Formula	Case	Functional	Remark	Result
gaseous Zr(NH2)	name: amidozirconium	ωB97M-V//ωB97X-D3(BJ)	not checked against measurements; a ground state's spin is unsure; not a one-electron transition, so may not be a spectrum's first strong band	VEA 0.33 eV
gaseous ScCl2I	name: dichloroiodoscandium	ωB97M-V//ωB97X-D3(BJ)	not checked against measurements; probably a little low, as the bonds to iodine come out too short	VEA 1.79 eV; vertical electron detachment energy of the anion 2.33 eV
gaseous CuFCl	name: chlorofluorocopper	PBE0-D3(BJ)//ωB97X-D3(BJ)	not checked against measurements	VEA 3.64 eV; AEA 3.68 eV; vertical electron detachment energy of the anion 3.84 eV
gaseous Ni(OH)(acac)	name: (acetylacetonato)(hydroxo)nickel	ωB97M-V//ωB97X-D3(BJ)	not checked against measurements; the double hybrid and the other functionals disagree	VEA 0.77 eV
gaseous SiHF	name: fluorosilylene	ωB97M-V//ωB97X-D3(BJ)	not checked against measurements	VEA 0.52 eV; vertical electron detachment energy of the anion 0.68 eV
gaseous Ru(allyl)(CO)	name: (allyl)(carbonyl)ruthenium	B2GP-PLYP-D3(BJ)//ωB97X-D3(BJ)	not checked against measurements; an electronic state is unsure	VEA 0.73 eV
gaseous Ir(hfac)(CO)	name: carbonyl(hexafluoroacetylacetonato)iridium	B2GP-PLYP-D3(BJ)//ωB97X-D3(BJ)	not checked against measurements; spin-contaminated	VEA 1.70 eV
gaseous WCl5(NCMe)	name: (acetonitrile)pentachlorotungsten	ωB97M-V//ωB97X-D3(BJ)	not checked against measurements	VEA 2.89 eV; AEA 3.21 eV; vertical electron detachment energy of the anion 3.45 eV